Computed values

compound & symmetry & case & functional & E_vac − E_F [eV] \\
\hline
tetragonal Mg2Y3In & P4/mmm & (1 1 0) facet, 10.6 Å thick & r²SCAN+D3(BJ)-ATM & 3.77 \\
SrAu2Al2 & - & thin film exposing the (100) face, approximately 9 Å thick, indexed in the ordered unit cell, with In on the outermost Al sites & PBEsol & 3.96 \\
Fe3Ga & - & thin film exposing the (10-10) face, ~13 Å thick, outermost Fe replaced by Co & PBEsol & 4.81 \\
tetragonal V3Ag2 & I4/mmm & (1 1 0) facet, 8.5 Å thick & HISS & 4.16 \\
Ta3W2Mo & P3m1 & (11-20) surface, 9.1 Å film & r2SCAN & 4.79 \\
hexagonal Y2Fe3Al & P6_3/mmc & (10-10) facet, 13.4 Å thick & vdW-DF2 & 3.40 \\
Ti2Cu3Al & Cmmm & (100) surface, 6.2 Å film & BEEF-vdW & 4.37 \\
tetragonal SrIrCoB2 & I-4m2 & (1 0 0) facet, 7.5 Å thick & PBEsol & 4.09 \\